With HISS, we obtain for CaCd2ZnSe4 (R3m) a computed band gap of 2.2 eV.